We ran HSE on Ba3In2O6 [I4/mmm] and found that its index of refraction n for 589 nm light is 2.052, its k (589 nm) is 0.000, its index of refraction n for 193 nm light is 2.303 and its k (193 nm) is 0.386.